Compound	Space group	System	Functional	Remark	Result
Sb on Se's site in free-standing monolayer InSe	-	-	r2SCAN+rVV10	such values missed their lab check	(+/0) thermodynamic transition level above the valence band edge -0.09 eV; (+/0) thermodynamic transition level below the conduction band edge 2.16 eV; (+1/0) charge transition level relative to the vacuum level -6.36 eV; (0/-) thermodynamic transition level above the valence band edge 0.88 eV; (0/-) thermodynamic transition level below the conduction band edge 1.19 eV; (0/-1) charge transition level relative to the vacuum level -5.39 eV
anatase TiO2 with 2 Hf for Ti in 8 formula units	-	one quasi-random cell, stress-free, space group C2/m	HSE06 on r2SCAN+rVV10 geometries	not checked against measurements; functionals give different space groups	theoretical bandgap 3.71 eV
alpha-quartz SiO2	P3221	vacancy of Si, charge -4	DFT (r2SCAN)	such values missed their lab check; an unsure alignment; the frozen core may make Si's shifts 10 to 20% too large	initial-state Si 2p core-level binding-energy shift relative to the perfect crystal (single atom 1.9 Å from the defect center, lower value of the 2 inequivalent sites at that distance) -3.17 eV; initial-state Si 2p core-level binding energy shift relative to the pristine crystal for an atom 1.9 Å from the defect center (higher value of 2 inequivalent site types at that distance) -2.62 eV; initial-state Si 2p core-level binding energy shift relative to the pristine crystal for an atom 3.6 Å from the defect center -4.23 eV; initial-state Si 2p core-level binding energy shift relative to the pristine crystal for an atom 4.1 Å from the defect center -2.39 eV; initial-state Si 2p core-level binding energy shift relative to the pristine crystal for an atom 4.4 Å from the defect center -3.14 eV; initial-state Si 2p core-level binding energy shift relative to the pristine crystal for an atom 5.2 Å from the defect center -2.40 eV
diamond cubic silicon	Fd-3m	complex of boron on a lattice site and platinum on a lattice site (B(Si)–Pt(Si)), trigonal C_3v center, charge q = +1	PBEsol at r2SCAN's lattice	-	average B–Si bond length (3 bonds of the defect B, 64-site supercell, single k-point) 2.075 Å
beta-silicon nitride	P63/m	substitutional antimony on the nitrogen site (Sb(N)), N site with Si coordination number 3 and average bond distance 1.74 Å, supercell moment 1 μB for charge +1, 0 μB for charge 0	DD-r2SCAN	it has rearranged away from the named sites; one charge is never the lowest (negative U); such barriers missed their lab check, and real ones can be far lower	electron capture barrier from Marcus theory (initial charge state +1) 2.20 eV; Eb (Marcus), hole capture, q = 0 0.22 eV
Si0.5Ge0.5(100)-(2×1), with one H on each dimer atom, after adsorbing 4.9 HCl per nm²	-	reaction HCl(g) → HCl(surface, split or whole), surface area of 1.23 nm² per cell	RPA@PBEsol//r2SCAN+rVV10	r2SCAN+rVV10 missed its lab check on metals; a rebuilt layer, which a real surface needn't reach; one random arrangement of the alloy	coverage-averaged reaction energy, 0 → this coverage -0.68 eV
gaseous WCp⁺	-	quintet, cation of: (cyclopentadienyl)tungsten	ωB97M-V//ωB97X-D3(BJ)	a ground state's spin is unsure; the ion may have a lower form	electronic energy of the triplet state with respect to the quintet state 0.01 eV
ordered Hf0.5Zr0.5O2	Pc	complex of substitutional tungsten on the hafnium site and a hafnium monovacancy (W(Hf)–V(Hf)), ordered alloy, ground-state structure in each charge state	hybrid DFT (HSE06)	the supercell may bias an open shell's anisotropy; not checked against measurements	ε(-2/-3) − E_VBM at ΔV/V = -1.5% (hydrostatic) 3.817 eV; defect level E(-2/-3) − Ev, (001) biaxial strain of -2% 3.807 eV; CTL (-2/-3) referenced to the valence band edge at -1% strain, uniaxial loading along [100] 3.750 eV